KSbAs (space group C2/m, no. 12) / r²SCAN+rVV10 / formation energy from the elements -0.4 eV atom⁻¹
Zn4TeI6 (space group F-43m, no. 216) / r2SCAN meta-GGA / formation energy from the elements -0.7 eV atom⁻¹
Pd6AlSe2 (space group I4mm, no. 107) / r2SCAN meta-GGA / formation energy from the elements -0.4 eV atom⁻¹
Rb6OSe2 (space group Fm-3m, no. 225) / HSE06+D3 / formation energy from the elements -1.2 eV atom⁻¹
Ni2TiAl (space group Fm-3m, no. 225) / r2SCAN meta-GGA / formation energy from the elements -0.6 eV atom⁻¹
La4NTe4 (space group P-43m, no. 215) / r²SCAN+rVV10 / formation energy from the elements -1.9 eV atom⁻¹
TaS3 (space group P2_1/m, no. 11) / r²SCAN+rVV10 / formation energy from the elements -0.9 eV atom⁻¹
Sc4NI5 (space group C2/m, no. 12) / r²SCAN+rVV10 / formation energy from the elements -1.4 eV atom⁻¹
AcTeBr (space group Pmmn, no. 59) / r2SCAN meta-GGA / formation energy from the elements -2.0 eV atom⁻¹
Cs3AuTe2 (space group C2/c, no. 15) / r²SCAN+rVV10 / formation energy from the elements -1.0 eV atom⁻¹
AgAu3O6 (space group I4_1/a, no. 88) / r²SCAN+rVV10 / formation energy from the elements -0.1 eV atom⁻¹
CICl4 (space group I4/mmm, no. 139) / r²SCAN+D4 / formation energy from the elements -0.2 eV atom⁻¹